crystal; symmetry; functional; density of states within about 0.2 eV of the Fermi energy [states/eV per atom]
HfNb3C2P2; P3m1; LDA (VWN); 0.251